Simulation summary

Compound  Space group  Method  Remark  Result
KZn2AlS4  No. 121  r²SCAN  doubtful  hole mass (harmonic mean over directions) 1.873 m_e
MoPd2Au2  P-3m1  SevenNet-l3i5 (machine-learned potential)  -  bulk modulus 139 GPa